{"compound": "LaNi2Al9", "space_group": "I4_1/amd", "method": "r²SCAN", "elastic constant (C11) [GPa]": 162, "elastic constant (C12) [GPa]": 84.5, "elastic constant (C13) [GPa]": 74.0, "elastic constant (C33) [GPa]": 140, "elastic constant (C44) [GPa]": 51.6, "elastic constant (C66) [GPa]": 84.9}
{"compound": "BaBr2·2H2O", "space_group": "C2/c", "method": "r²SCAN", "elastic constant (C11) [GPa]": 48.7, "elastic constant (C12) [GPa]": 23.5, "elastic constant (C13) [GPa]": 17.0, "elastic constant (C22) [GPa]": 39.0, "elastic constant (C23) [GPa]": 18.5, "elastic constant (C33) [GPa]": 47.2}
{"compound": "Al16Si2B6O37", "space_group": "C2/m", "method": "r²SCAN", "elastic constant (C46) [GPa]": 8.6}
{"compound": "celsian-type BaAl2Ge2O8", "method": "r²SCAN", "elastic constant (C46) [GPa]": -1.5}
{"compound": "InV3O8", "space_group": "P1", "method": "r²SCAN+U", "elastic constant (C11) [GPa]": 195, "elastic constant (C12) [GPa]": 118, "elastic constant (C13) [GPa]": 90.6, "elastic constant (C22) [GPa]": 262, "elastic constant (C23) [GPa]": 106, "elastic constant (C33) [GPa]": 191}
{"compound": "C14H26N4", "space_group": "P-1", "method": "r²SCAN+rVV10", "elastic constant (C24) [GPa]": 3.0, "elastic constant (C25) [GPa]": 0.4, "elastic constant (C26) [GPa]": -0.2, "elastic constant (C34) [GPa]": -2.9, "elastic constant (C35) [GPa]": 3.0, "elastic constant (C36) [GPa]": -0.7}
{"compound": "Cs2SnAs2", "space_group": "Ibam", "method": "r²SCAN+rVV10", "remark": "elastically unstable", "elastic constant (C44) [GPa]": -0.5, "elastic constant (C55) [GPa]": 7.0, "elastic constant (C66) [GPa]": 3.5}
{"compound": "Bi2NiF8", "space_group": "C2/m", "method": "r²SCAN+U+rVV10", "elastic constant (C44) [GPa]": 41.4, "elastic constant (C55) [GPa]": 34.2, "elastic constant (C66) [GPa]": 43.3, "elastic constant (C15) [GPa]": 41.4, "elastic constant (C25) [GPa]": 11.4, "elastic constant (C35) [GPa]": 21.6}
{"compound": "SmB6O8[B(OH)3](OH)5", "space_group": "P-1", "method": "r²SCAN+rVV10", "elastic constant (C11) [GPa]": 151, "elastic constant (C12) [GPa]": 34.7, "elastic constant (C13) [GPa]": 16.3, "elastic constant (C22) [GPa]": 97.4, "elastic constant (C23) [GPa]": 16.6, "elastic constant (C33) [GPa]": 56.3}
{"compound": "monoclinic Li2SnO3", "space_group": "C2/c", "method": "r²SCAN", "elastic constant (C11) [GPa]": 241, "elastic constant (C12) [GPa]": 74.6, "elastic constant (C13) [GPa]": 27.2, "elastic constant (C22) [GPa]": 234, "elastic constant (C23) [GPa]": 28.4, "elastic constant (C33) [GPa]": 176}
{"compound": "CuZn2AsO6", "space_group": "C2/c", "method": "r²SCAN", "elastic constant (C11) [GPa]": 243, "elastic constant (C12) [GPa]": 113, "elastic constant (C13) [GPa]": 99.5, "elastic constant (C22) [GPa]": 329, "elastic constant (C23) [GPa]": 119, "elastic constant (C33) [GPa]": 281}
{"compound": "Sr4SeS3", "space_group": "Pm-3m", "method": "r²SCAN+rVV10", "elastic constant (C11) [GPa]": 122, "elastic constant (C12) [GPa]": 17.3, "elastic constant (C44) [GPa]": 26.1}